rev-vdW-DF2 gives the reaction MoBr* + H* → Mo* + HBr* on Si-terminated hexagonal MoSi2(10-11) (remark: the saddle is mainly another motion than the bond's breaking) a r(Mo···Br) of the scissile bond in the transition structure of 4.80 Å, a r(Br···H) of the newly forming bond in the transition structure of 1.46 Å, an abs(ν_imag) at the TS, rigid slab of 159 1/cm, a net Bader charge of the adsorbate at the transition state of -0.03 e and a ZPE correction to the forward barrier of -0.04 eV.

rev-vdW-DF2 gives dissociation of adsorbed MoO2Br2 into MoO2Br* and Br* on Si-terminated Mo3Si(110) bearing 3.7 N(CH3)2 per nm² (slab area 1.35 × 10⁻¹⁴ cm² per cell) (remark: the barrier may be too high, as the path starts above the reactants' lowest state; the layer rearranges into a higher form than its reference, and a lower one may exist; the search may have missed a lower arrangement of the layer) a r(Mo···Br) of the scissile bond in the transition structure of 3.39 Å, an abs(ν_imag) at the TS, rigid slab of 31 1/cm, a net Bader charge of the adsorbate at the transition state of -2.46 e and a ZPE correction to the forward barrier of -0.02 eV.